## Zr-Ag-Ga compound Zr2AgGa [P4/mmm]
PBEsol results
elastic constant C13: 100.7 GPa
elastic constant C33: 175.0 GPa
elastic constant C44: 79.80 GPa
Drude plasma energy (mean over directions): 4.972 eV
Drude plasma energy (in the basal plane): 5.551 eV
resistivity times mean free path, ρλ (mean over directions): 9.581 10⁻¹⁶ Ω m²

## Cs2MoBr5 [P4/mmm]
PBEsol results
remark: not the ground state
elastic constant C13: 7.29 GPa
elastic constant C33: 52.50 GPa
elastic constant C44: 6.04 GPa
Poisson's ratio (Hill average): 0.258
longitudinal speed of sound in a polycrystal: 2.258 km/s
transverse speed of sound in a polycrystal: 1.289 km/s

## Pd-Au-In compound PdAu2In [P4/mmm]
HSE06 results
elastic constant C13: 123.3 GPa
elastic constant C33: 155.8 GPa
elastic constant C44: 32.64 GPa
Poisson's ratio (Hill average): 0.414
longitudinal speed of sound in a polycrystal: 3.419 km/s
transverse speed of sound in a polycrystal: 1.313 km/s

## Ti3ReAu2 [P4/mmm]
HSE06 results
elastic constant C13: 104.8 GPa
elastic constant C33: 195.7 GPa
elastic constant C44: 83.02 GPa
largest spin moment on one atom: 0.880 μB
Poisson's ratio (Hill average): 0.301
longitudinal speed of sound in a polycrystal: 4.519 km/s

## Ba-Pd-Ag-Ga compound BaPdAgGa [R3m]
HSE06 results
elastic constant C13: 26.55 GPa
elastic constant C33: 67.23 GPa
elastic constant C44: 12.07 GPa
Poisson's ratio (Hill average): 0.337
longitudinal speed of sound in a polycrystal: 3.238 km/s
transverse speed of sound in a polycrystal: 1.606 km/s

## magnesium cadmium mercury telluride (MgCd2HgTe4) [P3m1]
PBEsol results
elastic constant C13: 26.87 GPa
elastic constant C33: 66.51 GPa
elastic constant C44: 10.78 GPa
Poisson's ratio (Hill average): 0.353
longitudinal speed of sound in a polycrystal: 3.126 km/s
transverse speed of sound in a polycrystal: 1.489 km/s

## EuAl2GaSi [I4mm]
PBEsol results
elastic constant C13: 54.33 GPa
elastic constant C33: 125.5 GPa
elastic constant C44: 26.24 GPa
largest spin moment on one atom: 6.743 μB
Poisson's ratio (Hill average): 0.325
longitudinal speed of sound in a polycrystal: 4.564 km/s

## ordered In0.6Ga0.4P [R3m]
PBEsol results
elastic constant C13: 39.85 GPa
elastic constant C33: 143.8 GPa
elastic constant C44: 33.45 GPa
Poisson's ratio (Hill average): 0.276
Vickers hardness (empirical estimate): 5.702 GPa
longitudinal speed of sound in a polycrystal: 5.176 km/s

## Ti-Ga-Sn compound Ti2GaSn [I-4m2]
HSE06 results
elastic constant C13: 50.77 GPa
elastic constant C33: 250.0 GPa
elastic constant C44: 62.82 GPa
Poisson's ratio (Hill average): 0.251
longitudinal speed of sound in a polycrystal: 5.717 km/s
transverse speed of sound in a polycrystal: 3.297 km/s

## Hf-Pt-Zn-Cu compound HfPtZnCu [I-4m2]
PBEsol results
elastic constant C13: 150.0 GPa
elastic constant C33: 224.8 GPa
elastic constant C44: 58.67 GPa
Drude plasma energy (mean over directions): 4.252 eV
Drude plasma energy (in the basal plane): 4.866 eV
Drude plasma energy (along c): 2.622 eV

## MgSc2Ga [P4/mmm]
HSE06 results
elastic constant C13: 59.03 GPa
elastic constant C33: 81.36 GPa
elastic constant C44: 68.06 GPa
Poisson's ratio (Hill average): 0.245
longitudinal speed of sound in a polycrystal: 5.710 km/s
transverse speed of sound in a polycrystal: 3.318 km/s

## VSiC2 [R3m]
PBEsol results
elastic constant C13: 110.0 GPa
elastic constant C33: 399.9 GPa
elastic constant C44: 54.54 GPa
Drude plasma energy (mean over directions): 3.357 eV
Drude plasma energy (in the basal plane): 3.177 eV
Drude plasma energy (along c): 3.690 eV

## CaBiAsO6 [P312]
LDA results
elastic constant C13: 61.31 GPa
elastic constant C33: 120.3 GPa
elastic constant C44: 49.17 GPa
Poisson's ratio (Hill average): 0.293
longitudinal speed of sound in a polycrystal: 5.501 km/s
transverse speed of sound in a polycrystal: 2.974 km/s

## strontium calcium sulfide (SrCa2S3) [P-3m1]
PBEsol results
elastic constant C13: 38.08 GPa
elastic constant C33: 100.6 GPa
elastic constant C44: 47.32 GPa
Poisson's ratio (Hill average): 0.228
longitudinal speed of sound in a polycrystal: 5.989 km/s
transverse speed of sound in a polycrystal: 3.554 km/s

## Ti-Cu compound TiCu3 [Fm-3m]
HSE12s results
elastic constant C13: 129.9 GPa
elastic constant C33: 139.7 GPa
elastic constant C44: 76.76 GPa
Poisson's ratio (Hill average): 0.393

## AlB2N2P [I-4m2]
PBEsol results
elastic constant C13: 136.7 GPa
elastic constant C33: 397.9 GPa
elastic constant C44: 198.4 GPa
Poisson's ratio (Hill average): 0.195
Vickers hardness (empirical estimate): 25.03 GPa
longitudinal speed of sound in a polycrystal: 11.70 km/s

## Nb3Mn2Fe [P4/mmm]
PBEsol results
elastic constant C13: 156.8 GPa
elastic constant C33: 378.8 GPa
elastic constant C44: 61.93 GPa
largest spin moment on one atom: 0.964 μB
Poisson's ratio (Hill average): 0.345
longitudinal speed of sound in a polycrystal: 6.192 km/s

## silver zinc aluminum telluride (AgZn2AlTe4) [I-42m]
HSE06 results
elastic constant C13: 38.00 GPa
elastic constant C33: 64.56 GPa
elastic constant C44: 28.27 GPa
Poisson's ratio (Hill average): 0.304
longitudinal speed of sound in a polycrystal: 3.726 km/s
transverse speed of sound in a polycrystal: 1.977 km/s

## Cd6MgTe7 [R3m]
PBEsol results
elastic constant C13: 27.55 GPa
elastic constant C33: 65.54 GPa
elastic constant C44: 11.89 GPa
Poisson's ratio (Hill average): 0.347
longitudinal speed of sound in a polycrystal: 3.257 km/s
transverse speed of sound in a polycrystal: 1.575 km/s

## thallium lead iodide (TlPbI3) [R-3]
PBEsol results
elastic constant C13: 13.72 GPa
elastic constant C33: 16.80 GPa
elastic constant C44: 4.24 GPa
Poisson's ratio (Hill average): 0.422
longitudinal speed of sound in a polycrystal: 1.781 km/s
transverse speed of sound in a polycrystal: 0.653 km/s

## Mg-Nb-In compound Mg2NbIn [P4/mmm]
SOGGA11 results
elastic constant C13: 33.12 GPa
elastic constant C33: 124.2 GPa
elastic constant C44: 48.63 GPa
Poisson's ratio (Hill average): 0.220
longitudinal speed of sound in a polycrystal: 5.026 km/s
transverse speed of sound in a polycrystal: 3.013 km/s

## cesium lead antimonide (CsPbSb) [R3m]
PBEsol results
elastic constant C13: 13.05 GPa
elastic constant C33: 30.03 GPa
elastic constant C44: 12.13 GPa
Poisson's ratio (Hill average): 0.288
longitudinal speed of sound in a polycrystal: 2.345 km/s
transverse speed of sound in a polycrystal: 1.280 km/s

## ScAsO3 [R3m]
PBEsol results
elastic constant C13: 54.59 GPa
elastic constant C33: 93.62 GPa
elastic constant C44: 22.07 GPa
Poisson's ratio (Hill average): 0.346
longitudinal speed of sound in a polycrystal: 5.809 km/s
transverse speed of sound in a polycrystal: 2.815 km/s

## beryllium cadmium mercury sulfide (BeCdHgS3) [P3m1]
PBEsol results
elastic constant C13: 51.12 GPa
elastic constant C33: 141.6 GPa
elastic constant C44: 19.69 GPa
Poisson's ratio (Hill average): 0.362
longitudinal speed of sound in a polycrystal: 4.099 km/s
transverse speed of sound in a polycrystal: 1.903 km/s